## oxygen vacancy in amorphous Ga–Zn–O (Ga:Zn = 5:1)
DD-PBE0 results
remark: a learned potential made the glass; not checked against measurements
spread (σ) between samples of the long-range migration energy barrier from the most stable site, charge +2: 0.21 eV

## H interstitial in 2:3:1 (In:Ga:Zn) amorphous In-Ga-Zn oxide
HSE06 results
remark: a learned potential made the glass; the activation energy is too high, to judge by measurements
spread (σ) between samples of the long-range migration energy barrier from the most stable site, charge +1: 0.10 eV